Within PBEsol on HSE06 geometries, B on Al's site next to Zr on Al's site in wurtzite AlN (P63mc) (charge -1, spin 1, about Cs symmetry, nucleus: N with 1 B at 1.45 Å, 2 Al at 1.91 Å and 1 Zr at 2.13 Å, 2.13 Å from the atom with the most spin) (remark: sensitive to the k-mesh; the sign means little, as η is near 1) is found to have a ¹⁴N quadrupole coupling constant e²qQ/h of -0.58 MHz.